Computed values

Calculations on thermal ALD of Ru on Ru(10-11) from RuCp2, then NH3 (doses: 10 Pa for 2 s then 100 Pa for 10 s, with 5 s purges) with a mean-field microkinetic model on rev-vdW-DF2 (worse than guessing on published processes) (remark: this model missed its lab check; the model has no sink for the precursor's carbon, so any that stays limits growth; self-limited growth) yield a net growth per cycle of ruthenium at a deposition temperature of 400 °C of 1.4 atoms/nm².